{"compound": "the gas-phase dissociation Ir(C5Me5)(CO)2 → Ir(CO)2 + C5Me5", "method": "B2GP-PLYP-D3(BJ)//ωB97X-D3(BJ)", "remark": "not checked against measurements", "ΔE_diss(0 K) [eV]": 4.58}
{"compound": "cleavage of the Ga–As bond by H3PO4 in water for the GaCl2(H2O)-AsH2 cluster model of GaAs", "system": "3 additional explicit water molecules, 1 M etchant, pathway in which the metal first binds the incoming group", "method": "PBE0-D3(BJ)/SMD//B3LYP-D4", "remark": "this method missed its lab check; includes the metal's uptake of water; the metal may hold too few waters", "ΔG_PC relative to isolated reactants (T = 25 °C) [kJ/mol]": -8.2}